{"compound": "gas-phase dissociative ionization e⁻ + CrO2HEt → CrO2Et⁺ + H + 2 e⁻", "method": "PBE0-D3(BJ)//ωB97X-D3(BJ)", "remark": "not checked against measurements", "thermochemical reaction threshold ΔE(0 K) [eV]": 11.17}
{"compound": "CH3CH2CH2CH3 adsorbate on CoSi2(111), Si-terminated", "method": "detailed balance with unit sticking on r2SCAN+rVV10//rev-vdW-DF2", "remark": "the same calculation in rev-vdW-DF2 missed its lab check on binding energies", "log10 of the desorption rate constant in s⁻¹ at 200 °C": 12.1, "log10 of the desorption rate constant in s⁻¹ at 300 °C": 12.6, "log10 of the desorption rate constant in s⁻¹ at 400 °C": 13.0}
{"compound": "Cu substitutional at the W site of freestanding single-layer 2H-WSe2", "method": "rev-vdW-DF2", "remark": "such values missed their lab check", "ε(1-/2-) − Ev [eV]": 1.84, "Ec − ε(1-/2-) [eV]": -0.24, "charge-state transition energy E(-1/-2) on the absolute vacuum scale [eV]": -3.47}
{"compound": "pristine (101) facet of anatase TiO2", "system": "etch step (*Cl)2(*O)(*OH)TiCl2 → the surface without it + TiCl4(g) (TiCl4 leaving; once the site has reacted with 4 HCl), cell area 1.16 nm²", "method": "RPBE//r2SCAN+rVV10", "remark": "not checked against measurements", "ΔEr for forming the separated products [eV]": -0.23, "reaction energy excluding product desorption [eV]": 0.18, "desorption energy of the product molecule [eV]": -0.41}
{"compound": "amorphous SiO2 with 2.1 OSiMe3 and 2.1 OH per nm²", "system": "O atom (in C2H4O2; bonded to H and C; donating an H bond to O) of reacted acetic acid (turned into C3H7O2 (with CH3 from the slab, on Si)), surface coverage 0.69 nm⁻²", "method": "HSE06 ΔSCF on r2SCAN+rVV10 geometries", "remark": "not checked against measurements; one small patch, and a learned potential made the glass; the surface is metastable, as it has a lower form; other products may be lower", "O 1s core-electron binding energy shift (ΔCEBE) relative to the O with bonded neighbours H and C in AcOH vapour [eV]": -2.88}
{"compound": "hexagonal gallium mononitride", "system": "P at the N position, ground-state configuration in each charge state", "method": "DD-r2SCAN", "remark": "not checked against measurements", "ε(1+/0) − Ev [eV]": 0.41, "pressure coefficient of the energy separation from the VBM up to the (+1/0) level [meV/GPa]": 0, "pressure dependence of the (+1/0) level depth below EC, d(EC − ET)/dP [meV/GPa]": 38}
{"compound": "TiC", "space_group": "Fm-3m", "system": "Zn on Ti's site", "method": "PBEsol on r2SCAN geometries", "remark": "not checked against measurements", "solution energy of Zn relative to bulk Zn and bulk Ti [eV]": 6.43}
{"compound": "a-Si3N4 with 4.3 NH2/nm² and 4.3 NH/nm²", "system": "reaction N-H* + SiMe3(NHSiMe3) → N-SiMe3* + SiMe3(NH2) (SiMe3(NHSiMe3) = hexamethyldisilazane), supercell area of 1.16 nm²", "method": "HSE06-D3(BJ)//r2SCAN+rVV10", "remark": "r2SCAN+rVV10 missed its lab check on barriers; its edge-sharing tetrahedra may be unusually reactive; one patch of a glass that a learned potential made; the slab has a lower form", "ETS − EIS, with the adsorbed state as initial state (IS) [eV]": 1.73, "transition-state energy relative to the separated reactants [eV]": 0.76}
{"compound": "substitutional N at the O site in low-density amorphous InGaZnO4 (ρ = 5.24 g/cm³)", "system": "at an O site with original Zn–O bonds of 1.99 and 2.00 Å and In–O bonds of 2.05 and 2.16 Å", "method": "HSE06", "remark": "a learned potential made the glass; not checked against measurements, and a related check on crystals missed; a single hole may be bound too weakly; one site in one model", "U_eff [eV]": -0.30}
{"compound": "aqueous Ge–Ge hydrolysis of the germanium model cluster Ge(GeH3)F2–GeH3", "system": "direct reaction in pure water with 3 more waters included explicitly, no intermediate adduct", "method": "ωB97M-V/SMD//B3LYP-D4", "remark": "this method missed its lab check", "electronic energy of the reactant complex relative to the isolated reactants [kJ mol⁻¹]": -26.7, "electronic energy of the first transition state relative to the separated reactants (Ge-O forms, Ge-Ge breaks and H transfer) [kJ/mol]": 98.9, "electronic energy of intermediate IM (target bond cleaved, entering group bonded to the central atom) measured from the separated-reactant limit [kJ mol⁻¹]": 92.6, "electronic energy of the hydrogen-transfer transition state (TS2) referenced to the infinitely separated reactants [kJ mol⁻¹]": 94.0, "electronic energy of the product complex relative to the isolated reactants [kJ mol⁻¹]": -33.6}
{"compound": "Σ43 (556)[1-10] symmetric tilt grain boundary in bcc Mo", "method": "PBEsol + Landauer transport", "remark": "the same calculation in r2SCAN missed its lab check", "RA [fΩ m²]": 0.672, "mean electron reflection probability [%]": 45.7, "G/A (Landauer) [×10¹⁵ S/m²]": 0.6805}
{"compound": "Ru", "space_group": "P63/mmc", "system": "adsorbed atomic C on the (0001) surface, unreconstructed, with the A step (close-packed, with a square microfacet), on the vicinal (01-19) surface with terraces 10.5 Å wide on average, between A and B steps in turn, one C per 8.1 Å of step, with C at the step, bonded to 2 Ru of the step's edge and 2 Ru of the step's foot", "method": "PBEsol", "vertical distance above the unrelaxed step edge [Å]": -0.64, "lateral distance from the unrelaxed step edge (positive towards the lower terrace) [Å]": 1.17, "shortest carbon-ruthenium distance [Å]": 2.00}
{"compound": "neutral Ag atom interacting with a neutral Sb atom in vacuum", "system": "lowest state found, E(AB) − E(A) − E(B)", "method": "scalar-relativistic r2SCAN", "remark": "not checked against measurements", "pair interaction energy at an interatomic distance of 0.8 Å [eV]": 667.4, "pair interaction energy at an interatomic distance of 0.9 Å [eV]": 420.5, "pair interaction energy at an interatomic distance of 1 Å [eV]": 272.2, "pair interaction energy at an interatomic distance of 1.1 Å [eV]": 177.1, "pair interaction energy at an interatomic distance of 1.2 Å [eV]": 113.7, "pair interaction energy at an interatomic distance of 1.3 Å [eV]": 72.83}
{"compound": "Ge-doped W(100) (one substitutional dopant, site 3.1 Å below the surface)", "method": "r2SCAN+rVV10 on rescaled rev-vdW-DF2 geometries", "remark": "the same calculation in rev-vdW-DF2 missed its lab check on pure metals", "E_sub (Ge replacing W, solid Ge and W as references) [eV]": 1.06, "energy of segregation from the corresponding site 4.6 Å deep to this site (negative if favorable) [eV]": -0.47}
{"compound": "copper", "space_group": "#225", "system": "Cr substituting for Cu at the unstable stacking fault for 1/2[1-10] slip on (110)", "method": "r2SCAN", "magnetic moment of the chromium atom on the lattice site closest to the fault [μB]": 3.51, "m_Cr away from the fault (bulk-like site) [μB]": 3.40}
{"compound": "elemental silicon-I", "system": "substitutional S impurity neighboring O in an interstitial position, Cs geometry, charge q = +2", "method": "RPBE at r2SCAN's lattice", "⟨d(O–Si)⟩ (defect O, 2 neighbors, 64-site cell, 1 k-point) [Å]": 1.634}